When GeMg₄N₈Si₂Sn [P1, No. 1] is calculated with GGA-PBEsol, the effective mass of electrons is 0.29 m0.